Calculated properties

intermetallic La2IrAu (P2_1/m) by r2SCAN -> interband part of Im ε(ω) at a photon energy of 0.5 eV 52, interband part of Im ε(ω) at a photon energy of 0.75 eV 25, interband part of Im ε(ω) at a photon energy of 1 eV 16, interband part of Im ε(ω) at a photon energy of 1.25 eV 12, interband part of Im ε(ω) at a photon energy of 1.5 eV 11, interband part of Im ε(ω) at a photon energy of 2 eV 17
intermetallic LaZn4 (Cmcm) by r2SCAN -> interband part of Im ε(ω) at a photon energy of 3 eV 8.0, interband part of Im ε(ω) at a photon energy of 5 eV 8.5